Calculations on Si_Sb in Sb2 Ti1 V5 (space group #115) (1 in 8) with optB88-vdW (remark: doubtful: it includes the strain energy of another functional's geometry) yield a ΔE_sub of -1.0 eV.